* tetragonal BaAu2SnBi (I-4m2, #119): r2SCAN+rVV10 ε_2^inter(0.5 eV) 96, ε_2^inter(0.75 eV) 56, ε_2^inter(1 eV) 30, ε_2^inter(1.25 eV) 19, ε_2^inter(1.5 eV) 15, ε_2^inter(2 eV) 7.7
* tetragonal Mg2Cu6As5 (I4/mmm, #139): DFT-r2SCAN V_zz(Mg) 0.40 ×10²¹ V/m², η_Q(Mg) 0.00, Mg quadrupolar coupling constant C_Q (absolute value) 1.92 MHz, maximum magnesium nuclear quadrupole resonance (NQR) frequency 0.575 MHz
* hexagonal Au5Zn4 (P6_3/mcm, #193): DFT-r2SCAN average atomic basin volume of gold from Bader analysis 19.7 Å^3, average atomic basin volume of zinc from Bader analysis 11.4 Å^3
* monoclinic InUCl4 (C2/c, #15): r2SCAN+U formation energy per atom -1.80 eV atom⁻¹